Crystal  Space group  System  Theory  Remark  Iridium displacement from the lattice site in the +6 charge state [angstrom]
ZrO2  #137  substitutional Ir impurity at the Zr site  HSE06  this charge state isn't settled  0.31